DFT results

HSE06//r2SCAN+rVV10 run on α-quartz SiO2(10-10) with 7.6 vicinal silanols per nm², after adsorbing 3.1 HCl per nm², 1.31 nm² cell finished: E_vac(modified) − E_vac(unmodified), each relative to the potential deep in the slab = 0.14 eV
r2SCAN+rVV10 run on Ge(100)-(2×1), with one H on each dimer atom, after adsorbing 1.6 O per nm², 1.28 nm² cell (remark: a rebuilt layer, which a real surface needn't reach; this method missed its lab check on level shifts) finished: E_vac(modified) − E_vac(unmodified), each relative to the potential deep in the slab = 0.06 eV
rev-vdW-DF2//r2SCAN+rVV10 run on TiO2-terminated tetragonal SrTiO3(001), initially bare, with 2.5 O per nm² each replaced by 2 F, 1.21 nm² cell finished: E_vac(modified) − E_vac(unmodified), each relative to the potential deep in the slab = 1.04 eV
RPBE//r2SCAN+rVV10 run on hydroxylated α-Al2O3(1-102), with 4.1 terminal OH and 4.1 bridging OH per nm², after replacing 8.2 OH per nm² by F, 1.22 nm² cell (remark: a rebuilt layer, which a real surface needn't reach; the starting surface has a lower form) finished: E_vac(modified) − E_vac(unmodified), each relative to the potential deep in the slab = 1.28 eV
RPBE//r2SCAN+rVV10 run on H-terminated 4H-SiC(000-1) (one H per top C) with 3.1 H per nm² replaced by I, 0.98 nm² cell (remark: on the hexagonally stacked one of this polytype's two terraces; r2SCAN+rVV10 missed its lab check on level shifts) finished: E_vac(modified) − E_vac(unmodified), each relative to the potential deep in the slab = 1.02 eV